Calculated properties

## Hf3 In1 (Pm3̄n, cubic), same cell size and shape as Ta₃In
PBEsol results
DOS within ~0.2 eV of EF: 0.848 states/eV per atom